DFT results

| Compound | Symmetry | Method | Rigidity modulus [GPa] | Modulus of elasticity [GPa] |
|---|---|---|---|---|
| defect chalcopyrite ZnGa$_{2}$Se$_{4}$ | - | r2SCAN+rVV10 | 29 | 71 |
| BeP$_{2}$ | C2/c | r2SCAN | 78 | 183 |
| W$_{2}$AlSi$_{3}$ | P4mm | r2SCAN | 158 | 381 |
| LiYPdGe$_{2}$ | I$\bar{4}$m2 | r2SCAN | 54 | 136 |
| CaGaGe | P6$_{3}$/mmc | r2SCAN | 38 | 93 |
| TbNiGe | Pnma | r2SCAN | 61 | 156 |
| Ni3RuSi2 | Pmc21 | r2SCAN | 85 | 228 |
| Sn$_{3}$Te$_{2}$Se | Pnma | r2SCAN+rVV10 | 16 | 41 |